Crystal & System & Theory & Remark & Thermochemical threshold energy at 0 K [eV] \\
\hline
gas-phase DEA reaction GeCl3I + e⁻ → GeCl2I⁻ + Cl & - & B2GP-PLYP-D3(BJ)//ωB97X-D3(BJ) & not checked against measurements & -0.12 \\
gas-phase dissociative electron attachment e⁻ + EtOH → OEt⁻ + H & parent molecule: ethanol & r2SCAN-D4//ωB97X-D3(BJ) & not checked against measurements & 2.62 \\
gas-phase dissociative electron attachment e⁻ + Al(allyl)Me2 → Al(allyl)Me + CH3⁻ & - & B2GP-PLYP-D3(BJ)//ωB97X-D3(BJ) & not checked against measurements & 3.41 \\
the gas-phase dissociative ionization e⁻ + SbF2Br → SbF2⁺ + Br + 2 e⁻ & - & r2SCAN-D4//ωB97X-D3(BJ) & not checked against measurements & 11.82 \\